Calculated properties

monoclinic TaW₃Mo₂ (Cm), -2% strain applied along the [010] axis by r²SCAN => average volume per atom 16 A^3/atom
rhombohedral Zn₂HfSiO₆ (R3) by GGA-PBEsol => effective mass of electrons 0.36 m_0
hexagonal AlBNAs (P6̄m2) by r²SCAN+D3(BJ) => average volume per atom 16 A^3/atom
orthorhombic RbCeOSe (Pmm2), +3.6% (001) biaxial strain, out-of-plane dimension fixed by SevenNet-l3i5 (machine-learned potential) => ΔE vs. the undeformed cell 16.07 meV atom⁻¹, mean in-plane stress σ_∥ (positive = tensile) 2.002 GPa
cubic CaSi₂ (P4₁32) by GGA-PBEsol => K_0 67 GPa
AlGa₅Se₆, isolated sheet, +1.5% equibiaxial in-plane strain by r²SCAN (remark: doubtful) => electron affinity 3.9 eV
monoclinic Be₂CuZnAl₂ (Pm) by GGA-PBEsol => calculated band-gap energy 0.0 eV
trigonal Ga₂AlP₂As (P3m1) by GGA-PBEsol => average volume per atom 21 A^3/atom
cubic CaIn₂ (Fd3̄m) by PET-OMat-S (machine-learned potential) (remark: without LO-TO splitting) => maximum zone-center phonon frequency (no LO-TO splitting) 171 cm^-1
MnP-type ZrTe (Pnma), -0.5% uniaxial strain along [100] by GGA-PBE => calculated band-gap energy 0.0 eV
CdZnS2 (P3m1), +4.5% biaxial strain in the (11-20) plane, other dimensions held by LDA => calculated minimum direct band gap 0.998 eV
HfVTi2O8 (Cmmm), -0.8% uniaxial strain along [100] by GGA-PBEsol => average volume per atom 11 A^3/atom